{"compound": "Ba₂ZrSnO₆", "space_group": "Fm-3m", "method": "SevenNet-0 (machine-learned potential)", "remark": "doubtful: the cell and its end members may not have kept one structure", "energy of mixing from BaSnO3 and BaZrO3 in the Pm-3m structure [meV/atom]": -30.13}